As incorporated on the Se sublattice in Ga$_{2}$SSe$_{2}$ (space group Imm2, No. 44) (1 in 18) was studied in LDA (remark: doubtful: it includes the strain energy of another functional's geometry), where its ΔE$_{sub}$ equals 1.57 eV.

Within MS-B86bl, Ag incorporated on the Au sublattice (12-fold site) in Sr$_{2}$Pd$_{5}$Au$_{5}$ (space group Pmmm, No. 47) (1 in 10) (remark: doubtful: it includes the strain energy of another functional's geometry) is found to have a ΔE$_{sub}$ of 0.34 eV.

Hf$_{2}$FePtSb$_{2}$ (space group I$\bar{4}$2d, No. 122) was studied in GGA-PBEsol, where its hole conductivity effective mass (directional harmonic mean) equals 1.177 m0, its isotropic shear modulus μ (Hill approximation) equals 74.03 GPa, its E$_{VRH}$ equals 191.5 GPa, its second-order elastic constant C$_{11}$ equals 252.3 GPa and its second-order elastic constant C$_{12}$ equals 109.5 GPa.

Within r²SCAN, chalcopyrite-type CuPN$_{2}$ is found to have a calculated largest E$_{g}$ near the Fermi energy of 2.163 eV and a calculated occupied-unoccupied gap of 2.163 eV.